Computed values

When ordered Cd0.5Hg0.5BeS2 in P3m1 is calculated with DFT-PBEsol, the volume is 19.2 Å³/atom. We ran MACE-MPA-0 (machine-learned potential) on BaSrZr2O6 in Pmm2 (+2.4% uniaxial strain along [001]) and found that its energy relative to the unstrained structure is 4.092 meV atom⁻¹ and its σ (uniaxial, tension positive) is 3.155 GPa. We ran rSCAN on Zr3Ta5C8 in R-3m and found that its D(E) averaged from about 0.4 eV below to about 0.4 eV above EF is 0.263 states/eV per atom. We ran TPSS on Ti3Mo3Al2C4 in P-3m1 (at 8 GPa) and found that its calculated electronic band gap is 0.00 eV.